First-principles data

Crystal	Space group	Case	Functional	Remark	Result
reaction between adsorbed Si₃H₈ and one chlorine adatom yielding surface-bound SiH₃SiH₂SiH₂ and HCl on the Si-terminated (011) face of PtSi (axes chosen so that b < a < c)	-	-	RPBE//rev-vdW-DF2	-	E_act vs. separately adsorbed reactants 1.52 eV
o-Hf₀.₅Zr₀.₅O₂ (Pca2₁, polar) with 3.12% of O sites vacant and uncompensated	-	(111) film at +2% biaxial strain, one quasi-random Hf16Zr16O62 cell	r²SCAN+rVV10	-	effective number of nearest neighbors of Hf 6.6; average bond length lav of Hf 2.143 angstrom; effective number of nearest neighbors of Zr 6.3; average bond length lav of Zr 2.150 angstrom; effective number of nearest neighbors of O 3.4; average bond length lav of O 2.146 angstrom
Mg-substituted m-phase ZrO₂ (P21/c) with a Mg cation fraction of 3.12% and a compensating O-vacancy fraction of 1.56%	-	clamped to the polar phase's (111) plane at -1% biaxial strain, in its own lowest orientation, one quasi-random Zr31MgO63 cell	r2SCAN meta-GGA	not checked against measurements; the monoclinic phase is strongly distorted	average clamped static dielectric constant 25.0; εr,⊥ (static, clamped), long axis ~55° and twofold axis ~55° to the film's normal, normal within its acute angle 23.6; mean optical dielectric constant 4.79; lowest eigenvalue of the clamped static dielectric tensor 17.4; middle principal static relative permittivity at fixed strain 23.9; highest principal static k value at fixed strain 33.7
diamond cubic Si	-	W interstitial defect (Wᵢ), net spin 1 μB at charge +1 and 0 μB at charge 0	HISS	such barriers missed their lab check, and real ones can be far lower	Eb (Marcus), hole capture, q = 0 0.58 eV
reaction of [Co(H₂O)₆]²⁺ with C₃H₁₀N₂ in water to give [Co(C₃H₁₀N₂)(H₂O)₄]²⁺ and 2 H₂O	-	ligand, in any protonation state: 1,3-diaminopropane	ωB97M-V/SMD//B3LYP-D4 with 12 explicit outer waters	this method missed its lab check; the method's mean absolute error on like measurements is 1.8 log units	log10 of the association constant at 25 °C 9.1; ΔrG° at 25 °C -51.8 kJ/mol
the gas-phase dissociative ionization e⁻ + SbHMe → SbH⁺ + CH3 + 2 e⁻	-	-	r²SCAN-D4//ωB97X-D3(BJ)	not checked against measurements	thermodynamic energy threshold E_thr at 0 K 10.89 eV
reaction Al(C2H5)(acac)* → Al(acac)* + C2H5* on Al/Rh-terminated RhAl(110)	-	acac: acetylacetonate	rev-vdW-DF2	this method missed its lab check	activation energy (Ea) relative to the adsorbed reactant state 0.85 eV
Σ75 (7-51)[11-2] symmetric tilt grain boundary in diamond-cubic Ge	-	-	DFT (PBEsol)	not checked against measurements	work of separation 1.88 J m⁻²
the aqueous cleavage of the Ta-N bond of TaO(OH)2-NHTaO(OH)2 (a cluster model of the oxidised surface of a nitride of Ta) by H2O2 (keeping its O-O bond)	-	3 further explicit waters, etchant at 1 mol/L, a path on which the metal first binds the new group	ωB97M-V/C-PCM//B3LYP-D4	this method missed its lab check; includes the metal's uptake of water; the metal may hold too few waters; forms with a further bridge, which can be much lower, were left out	Gibbs energy change ΔG for forming the prereaction complex from the separated reactants at 25 °C -75.4 kJ/mol; activation free energy from the separated reactants to the first transition state (Ta–O bond formation) at 25 °C -80.4 kJ/mol; free energy of intermediate 1 (bond not yet cleaved, new ligand other than water bound to the metal) at 25 °C with respect to the separated reactants -101.1 kJ/mol; Gibbs free energy of TS2 (2 H transfers) relative to the separated reactants at 25 °C -107.5 kJ/mol; relative Gibbs energy ΔG of INT2 (bond uncleaved, incoming non-water group bound to the metal, 25 °C, separated reactants as zero) -122.5 kJ/mol; ΔGPC relative to isolated reactants (T = 25 °C) -140.6 kJ/mol
a-InGaO (In:Ga = 2:1)	-	O atom (bonded to 3 In and 1 Ga; 3.12 Å from the defect) at an O vacancy (charge 0; the missing O was bonded to 2 In and 1 Ga; nearest metals In at 1.7 Å, In at 1.7 Å, Ga at 2.6 Å, Ga at 3.1 Å and Ga at 3.3 Å)	r2SCAN meta-GGA	not checked against measurements; a learned potential made the glass; it may ionize in a larger cell; with the core hole its sign may differ	O 1s XPS binding energy shift (initial-state approximation) referenced to the mean of all O sites in the defect-free film -0.03 eV; O 1s binding energy shift in the initial-state approximation, relative to the same atom without the defect -0.31 eV
orthorhombic GeSe	-	Al-on-Ge substitution (Al_Ge)	HSE06 hybrid DFT	a charge may not be stable; not checked against measurements	donor level (+1/0) above Ev 0.58 eV; donor level (+1/0) below Ec 0.77 eV; acceptor level (0/-1) above Ev 0.72 eV; acceptor level (0/-1) below Ec 0.64 eV
amorphous phase of InGaZnO₄ (270 K/ps quench)	-	O atom (bonded to 1 In, 1 Ga and 2 Zn at 1.93 to 2.20 Å), defect-free, quenched sample 7	HSE06 on r²SCAN geometries	such values missed their lab check; a learned potential made the glass	nuclear quadrupole coupling constant C_Q of ¹⁷O 4.51 MHz
α-Al2O3	R-3c	In on Al's site, charge +1, spin 1/2, about C1 symmetry, nucleus: Al with 6 O at 1.82 to 1.96 Å, 1.95 Å from the atom with the most spin	DD-PBE0 on HSE06 geometries	the sign means little, as η is near 1	quadrupole coupling constant CQ(²⁷Al) 4.21 MHz
EtSH adsorbed on a free monolayer of MoS2, with one top S in 16 missing	-	coverage 0.72 per nm², intact	RPBE-D3//r²SCAN+rVV10	not checked against measurements	adsorption energy (negative if bound) -0.28 eV
a 6-layer stack of BN in Ab Bc Ab Bc Ab Bc stacking	-	sites lettered from the bottom, anions in capitals	optB86b-vdW	not checked against measurements	lattice parameter fixed to that of the isolated monolayer 2.510 angstrom; per-interface interlayer cohesive energy 25.67 meV/Å^2; potential step (top vacuum minus bottom vacuum) 139.4 mV; perpendicular 2D polarization P⊥ (positive from bottom to top) 1.234 pC/m
the gas-phase reaction Hf(NH2)(OMe)3 → Hf(NH2)(OMe)2 + OMe	-	-	ωB97M-V//PBE0-D3(BJ)	not checked against measurements	BDE at 298 K 483.3 kJ/mol; G(products) − G(reactants) at 298 K and 1 bar 435 kJ/mol; G(products) − G(reactants) at 500 K and 1 bar 398 kJ/mol; G(products) − G(reactants) at 700 K and 1 bar 361 kJ/mol
gaseous Hf(NH2)4	-	name: tetraamidohafnium	ωB97M-V//ωB97X-D3(BJ)	not checked against measurements	vertical ionization energy 9.04 eV; adiabatic IP 8.31 eV
tetragonal BaRh₂P₂	I4/mmm	r2SCAN structure	r2SCAN meta-GGA	-	ballistic conductance per unit area across the (001) plane 0.428 ×10¹⁵ S/m²; ballistic conductance per unit area across the (100) plane 0.562 ×10¹⁵ S/m²; ballistic conductance per unit area across the (110) plane 0.601 ×10¹⁵ S/m²; ballistic conductance per unit area across the (101) plane 0.562 ×10¹⁵ S/m²; ballistic conductance per unit area across the (111) plane 0.599 ×10¹⁵ S/m²
Hf adatom on free-standing single-layer 1H-MoS₂ containing three empty S columns about one ring	-	-	HSE06+rVV10 on r²SCAN+rVV10 geometries	the same calculation in r2SCAN+rVV10 missed its lab check	binding energy at the global-minimum site with respect to the free atom, positive if bound 7.79 eV; transition-state energy relative to the isolated atom, for passage through the sheet -5.36 eV; energy at the global minimum site vs. adatom on the pristine sheet -5.16 eV; energy at the top of the pass-through path measured from the adatom state on the pristine monolayer -2.72 eV
the gas-phase dissociative ionization e⁻ + Me-amd → CH3NC(CH3)N + CH3⁺ + 2 e⁻	-	parent molecule: the neutral radical of the N,N'-dimethylacetamidinato ligand	PBE0-D3(BJ)//ωB97X-D3(BJ)	not checked against measurements	thermodynamic energy threshold E_thr at 0 K 13.13 eV
gas-phase ion-pair formation e⁻ + GeMe2F2 → GeMeF2⁻ + CH3⁺ + e⁻	-	-	B2GP-PLYP-D3(BJ)//ωB97X-D3(BJ)	not checked against measurements	thermodynamic energy threshold E_thr at 0 K 10.80 eV
loss of one H atom from adsorbed NHN to the Ir(111) surface, leaving N₂* and H*	-	-	harmonic transition-state theory on r²SCAN+rVV10//rev-vdW-DF2	the same calculation in rev-vdW-DF2 missed its lab check on barriers; the saddle is mainly another motion than the bond's breaking	log10 of the forward rate constant in s⁻¹ at 200 °C 6.1; log10 of the forward rate constant in s⁻¹ at 300 °C 7.4; log10 of the forward rate constant in s⁻¹ at 400 °C 8.4; log₁₀(k_−1/s⁻¹), reverse step, per site with θ = 1 for each reacting adsorbate, T = 300 °C -4.2
EtSH adsorbed on θ-TaN(0001), with a full layer of NH in the places of the next N	-	coverage 1.12 per nm², intact	vdW-DF2	not checked against measurements; an idealized termination	adsorption energy (negative if bound) -0.37 eV
B20 CoSi	P2₁3	r2SCAN structure	HSE06 hybrid DFT	its Fermi surface is small, so slight doping could change this greatly	⟨vF⟩ 2.21 ×10⁵ m/s